DFT results

Calculations on tetragonal Al2 Au5 Ca2 in P4/mmm with optPBE-vdW yield an energy of formation of -0.65 eV/atom.
Calculations on tetragonal Fe1 Ni1 Pt2 in P4/mmm (+6.75% shear deformation between [110] and [001]) with r2SCAN meta-GGA yield a mean distance to the nearest neighbour of 2.588 Å, a shortest distance from Ni to its first shell of neighbours of 2.588 Å and a longest distance from Ni to its first shell of neighbours of 2.727 Å.
Calculations on tetragonal Mg1 Zn1 Zr1 in P4/nmm with r2SCAN+rVV10 yield a calculated band gap of 0.00 eV.
Calculations on trigonal Co2 Ni3 Pt1 in P3m1 (-2.4% isotropic strain within the (0001) plane) with WC yield a volume of 11.2 Å³/atom.
With TM, we obtain for NiO in R-3m a mean electron mass of 0.98 m_e.
With DFT (PBEsol), we obtain for orthorhombic Mg6 Pt5 Rh1 in Cmmm (-4.5% axial strain in the [010] direction) a calculated band gap of 0.00 eV.
With DFT (PBEsol), we obtain for tetragonal F4 La2 Se2 Sr1 in I4/mmm a bulk modulus of 86 GPa.
Calculations on Al6N2P3As in Cm with HSE06 hybrid DFT yield a calculated smallest direct gap of 1.204 eV.
With r2SCAN+rVV10, we obtain for Bi2Ge3S3Te3 in R3m a density of states within about 0.4 eV of the Fermi level of 0.240 states/eV per atom.
With r2SCAN meta-GGA, we obtain for tetragonal Co5 Ru4 in I4/mmm (at the lattice parameters of Co5Pt4) a net moment of 1.39 μB/atom.
Calculations on hexagonal Na1 O2 Y1 in P63/mmc (at a pressure of 10 GPa) with DFT (PBEsol) yield an elastic constant C33 of 198.0 GPa, an elastic constant C44 of 31.87 GPa, a Poisson's ratio (Hill average) of 0.300, a longitudinal speed of sound in a polycrystal of 6.691 km/s, a transverse speed of sound in a polycrystal of 3.575 km/s and an elastic Debye temperature of 510.9 K.
With r2SCAN meta-GGA, we obtain for orthorhombic Cl1 Cs2 I3 Zn1 in Immm (at the lattice parameters of Cs2CdClI3) a mean electron mass of 0.52 m_e.
With HSE06 hybrid DFT, we obtain for anti-La2O3-type Mg3N2 (under biaxial strain of +3% in the (11-20) plane, other dimensions fixed) a mean distance to the nearest neighbour of 2.146 Å, a shortest distance from Mg to its first shell of neighbours of 2.074 Å and a longest distance from Mg to its first shell of neighbours of 2.505 Å.
With DFT (PBEsol), we obtain for tetragonal Al3 Co3 Ni2 Ti2 in P4mm an energy of formation of -0.56 eV/atom.
Calculations on monoclinic Co1 I3 in C2/m with SCAN0 yield a calculated smallest direct gap of 2.647 eV.
Calculations on orthorhombic Ga2 Rh2 U1 in Fmmm with r2SCAN meta-GGA yield a net moment of 0.00 μB/atom.
Calculations on zircon-type ScVO4 in I41/amd with MS-PBEl yield a median energy of the optical transitions of 6.893 eV.
With PET-OMat-S (machine-learned potential), we obtain for PdSiS in Pca21 a volume of 16.7 Å³/atom.
Calculations on tetragonal As4 Be1 Sn2 Zn1 in I-4 with r2SCAN meta-GGA yield a lattice constant a of 5.733 Å, a lattice constant c of 11.56 Å, a density of 5.345 g/cm³ and a mean distance to the nearest neighbour of 2.392 Å.
Calculations on orthorhombic Co1 Pd2 in Immm (+2.25% isotropic strain within the (001) plane) with SevenNet-0 (machine-learned potential) yield a volume of 14.5 Å³/atom.
Calculations on orthorhombic Ag3 F6 K1 in Cmmm with r2SCAN meta-GGA yield an energy of formation of -1.65 eV/atom.
With DFT (PBEsol), we obtain for Ti2Cu3Al in Cmmm a density of states within about 0.2 eV of the Fermi level of 0.786 states/eV per atom, a spin polarisation near the Fermi level of 9.00 %, a shear modulus (Hill average) of 48.36 GPa, a Young's modulus (Hill average) of 130.3 GPa, a largest spin moment on one atom of 0.466 μB and a Poisson's ratio (Hill average) of 0.347.
With DFT (PBEsol), we obtain for rhombohedral Al4 Ir2 Mn1 in R-3m an elastic constant C13 of 93.51 GPa, an elastic constant C33 of 286.2 GPa, an elastic constant C44 of 67.71 GPa, a largest spin moment on one atom of 3.046 μB, a Poisson's ratio (Hill average) of 0.301 and a longitudinal speed of sound in a polycrystal of 5.575 km/s.
Calculations on monoclinic Au4 Mn2 Zn3 in C2/m with HSE06 hybrid DFT yield a net moment of 1.02 μB/atom.
With DFT (PBEsol), we obtain for Cs2NbI6 in Fm-3m (+1.2% biaxial strain in the (110) plane) (remark: doubtful: a missing or small moment may come from starting with too little spin, or none) a density of states within about 0.2 eV of the Fermi level of 0.997 states/eV per atom.
Calculations on tetragonal ordered In0.5Al0.5S in I-42d with r2SCAN+rVV10 yield a density of 3.540 g/cm³, a mean distance to the nearest neighbour of 2.471 Å, a lattice constant a of 6.875 Å, a lattice constant c of 8.174 Å and a shortest distance from In to another atom of 3.120 Å.
Calculations on monoclinic Nb1 Se3 Te1 Zr1 in Pm (+1.5% isotropic strain within the (001) plane) with r2SCAN+rVV10 yield a lattice constant a of 6.465 Å, a lattice constant b of 3.724 Å, a lattice constant c of 12.65 Å, a density of 5.981 g/cm³, a mean distance to the nearest neighbour of 2.670 Å and a shortest distance from Te to its first shell of neighbours of 2.819 Å.
Calculations on monoclinic Cu7 Ni3 in C2/m with DFT (PBEsol) yield an energy of formation of 0.01 eV/atom.
With DFT (PBEsol), we obtain for pyrochlore Y2Ru2O7 (under biaxial strain of -3% in the (001) plane, other dimensions fixed) (remark: doubtful) an energy relative to the unstrained cell of 34.39 meV/atom and a mean in-plane stress, positive in tension of -16.34 GPa.
With HSE06 hybrid DFT, we obtain for trigonal As2 Cd2 Cs1 K1 in P3m1 a calculated band gap of 0.27 eV.
Calculations on orthorhombic Co1 Fe1 Si1 in Pnma (under biaxial strain of +2.4% in the (010) plane, other dimensions fixed) with HISS yield a density of states within about 0.4 eV of the Fermi level of 0.295 states/eV per atom, a spin polarisation near the Fermi level of -36.40 % and a largest spin moment on one atom of 2.921 μB.
With DFT (PBEsol), we obtain for orthorhombic Ag1 Cl1 H2 O1 in Pmma a mean electron mass of 0.36 m_e.